DFT results

Compound & Symmetry & Case & Functional & Remark & Result \\
\hline
diamond cubic Si & Fd$\bar{3}$m, no. 227 & substitutional In next to substitutional Te (InSi–TeSi), charge 0, spin 1/2, about C3v symmetry, nucleus: Si with 4 Si at 2.36 Å, 4.48 Å from the atom with the most spin, mean of 3 alike & HSE & the cell is far too small for this state; the isotropic part lacks core polarization & isotropic part of the ²⁹Si hyperfine tensor -21.7 MHz; ²⁹Si anisotropic HFCC A$_{aniso}$ (A∥ = A$_{iso}$ + 2A_aniso) 0.05 MHz \\
amorphous Ga-Zn-O with Ga:Zn = 1:1 & - & O atom (bonded to 1 Ga and 3 Zn; 2.60 Å from the defect) at an O vacancy (charge 0; the missing O was bonded to 1 Ga and 3 Zn; nearest metals Zn at 1.4 Å, Zn at 1.8 Å, Zn at 2.1 Å, Ga at 2.2 Å and Ga at 3.5 Å) & r²SCAN & not checked against measurements; a learned potential made the glass; with the core hole its sign may differ & initial-state contribution to the O 1s binding energy shift from the average over O atoms in the defect-free film 0.41 eV; defect-induced initial-state shift in the O 1s binding energy of the same atom 0.19 eV \\
Ta(NMe2)5 adsorbed on α-cristobalite SiO2(101) with 4.9 F per nm² & - & undissociated, 0.61 molecules/nm² & r2SCAN+rVV10 & - & surface deformation energy 0.01 eV; adsorbate deformation energy 0.03 eV; interaction energy of the deformed adsorbate and surface -0.72 eV; nonlocal dispersion component of E$_{ads}$ -0.53 eV \\
wurtzite AlN & P63mc & Be on Al's site next to Ti on Al's site, in its lowest form at each charge & DD-r2SCAN & not checked against measurements & V$_{rel}$ (q = 0) -1.7 Å3; strain derivative of the formation energy in charge state 0 under tensile biaxial strain in the (001) plane 3 meV/%; strain sensitivity of the defect formation energy under [100] uniaxial tensile stress, signed minimum over orientations (q = 0) -4 meV/%; strain derivative of the defect formation energy for uniaxial stress along [100] (tensile strain positive), charge state 0, maximum over defect orientations 3 meV/% \\
reaction RhCp(CO)2* → Rh(cyclo[CCHCHCHCH])(CO)2* + H* on Rh(211) precovered with 1.7 (Cp) per nm² & - & in-plane cell area 1.78 nm² & harmonic transition-state theory on rev-vdW-DF2 & this method missed its lab check on clean surfaces' barriers; the layer rearranges into a higher form than its reference, and a lower one may exist; the search may have missed a lower arrangement of the layer; the barrier may be too low, as DFT didn't follow the whole path; DFT didn't follow the whole path; the saddle is mainly another motion than the bond's breaking; may be too fast, as any rise to the separated fragments isn't counted & log10 of the reactive sticking probability at 300 °C, assuming no blocking by the layer 0.0 \\
reaction Ir(CH2CHCHCH2)(Cp)* → Ir(cyclo[CCHCHCHCH])(CH2CHCHCH2)* + H* on Ir(111) precovered with 5.6 CO per nm² & - & in-plane cell area 1.61 nm² & optB88-vdW//rev-vdW-DF2 & the same calculation in rev-vdW-DF2 missed its lab check on clean surfaces' barriers; the barrier may be too low, as DFT didn't follow the whole path; any barrier to entering the layer is left out & apparent activation energy relative to the gas-phase reactant -0.84 eV \\
wurtzite ZnO & P63mc & In on Zn's site next to a vacancy of Zn, net spin 1 μB at charge 0 and 0 μB at charge -1 & HSE06 + one-dimensional multiphonon theory & from an extrapolated curve; near or past the s-wave limit, so it only shows fast capture; depends on where the coupling is taken; such values missed their lab check badly, and real capture can be far faster & hole trapping cross-section at 300 K, direct multiphonon mechanism, trap charge -1 before capture 2.4e-13 cm²; hole trapping cross-section at 150 K, direct multiphonon mechanism, trap charge -1 before capture 4.1e-13 cm²; hole trapping cross-section at 450 K, direct multiphonon mechanism, trap charge -1 before capture 2e-13 cm²; hole capture coefficient C$_{p}$ at 300 K by direct multiphonon capture, initial charge state -1 2.2e-06 cm³/s; E$_{a}$ of the hole-capture cross-section σ$_{p}$(T) around 300 K (initial charge state q = -1) -0.02 eV \\
amorphous HfO$_{2}$ with a surface OH density of 6.7 nm⁻² & - & N atom (in C6H16HfN2; bonded to 2 C and Hf; one of 2 alike) of the adsorbed product of the step O-H* + O-Hf(NEtMe)3* → (O)2Hf(NEtMe)2* + HNEtMe (earlier: Hf(NEtMe)4 binds at O-H and loses NEtMe as HNEtMe), θ = 0.84 nm⁻² & r2SCAN ΔSCF on r2SCAN+rVV10 geometries & not checked against measurements; one small patch, and a learned potential made the glass; the product may have lower forms & E$_{B}$(N 1s) − E$_{B}$(N 1s of N bonded to 2 C and one Hf in gaseous TEMAH) -0.94 eV; initial-state N 1s binding energy shift with respect to N bound to 2 C and Hf in gaseous TEMAH -0.20 eV; contribution of final-state effects to the N 1s XPS shift relative to nitrogen bonded to 2 C and Hf in gaseous tetrakis(ethylmethylamido)hafnium -0.74 eV \\
monoclinic (P21/c) Hf0.5Zr0.5O2 with Sr on 6.25% of the cation sites and compensating vacancies on 3.12% of the O sites & - & clamped to the polar phase's (001) plane at +2% biaxial strain, in its own lowest orientation, one quasi-random Hf15Zr15Sr2O62 cell & GGA-PBEsol & not checked against measurements & shortest lattice parameter of the pseudocubic cell 5.141 Å; intermediate pseudo-cubic cell parameter 5.154 Å; pseudocubic long-axis length 5.371 Å \\
Sn–O bond-breaking reaction of HCl with the Sn(CH$_{3}$)$_{2}$(OH)-OSn(OH)$_{2}$CH$_{3}$ cluster (Sn-oxo photoresist model) in water & - & 3 additional explicit water molecules, 1 M preassociated etchant, incoming ligand binds to the metal first & ωB97M-V/SMD//B3LYP-D4 & this method missed its lab check; the vibrations don't confirm a saddle; a lower path may exist; the metal has fewer neighbors than in many solids, so may react far more easily than its film; the metal may hold too few waters; ωB97M-V's barriers on metals are below measured ones; forms with a further bridge, which can be much lower, were left out & ΔE‡_elec(gas) contribution to ΔG‡ (25 °C) 16.3 kJ/mol; continuum solvation contribution to the Gibbs energy of activation at 25 °C -0.3 kJ/mol; contribution of the zero-point energy change to the free energy of activation at 25 °C 3.7 kJ/mol; thermal enthalpy contribution to the Gibbs free energy of activation at 25 °C -2.9 kJ/mol; -TΔS term in the Gibbs free energy barrier at 25 °C 5.7 kJ/mol \\
ZrSiO$_{4}$ & I4$_{1}$/amd, no. 141 & H at an interstitial site next to H at an interstitial site (H$_{\mathrm{i}}$–H$_{\mathrm{i}}$), charge +1, spin 1/2, about C1 symmetry, nucleus: Zr with 8 O at 2.16 to 2.49 Å, with the most spin & HSE & this charge is never the stable one & Voronoi spin population of the atom 0.722 electrons; integrated s spin density inside the atomic PAW sphere 0.063 electrons; spin-up minus spin-down p occupation in the atom's PAW sphere -0.003 electrons; d-orbital spin population in the atom's PAW sphere 0.573 electrons; f-orbital spin population in the atom's PAW sphere 0.001 electrons \\
antiparallel bilayer of H-WTe2 on GaS in AbbA BaB stacking & - & atomic planes listed from the bottom, A/B/C for anions, layers strained to share one in-plane unit cell & r2SCAN+rVV10 & not checked against measurements & valence band maximum at the K point with respect to the top-surface vacuum level -4.914 eV; fraction of the VBM probability density in layer 1 from the bottom 0.00 %; fraction of the VBM probability density in layer 2 from the bottom 100 %; vacuum-aligned CBM at K (top-side vacuum reference) -3.788 eV; layer 1 contribution to the CBM (layers counted from the bottom) 0.00 %; layer 2 contribution to the CBM (layers counted from the bottom) 100 % \\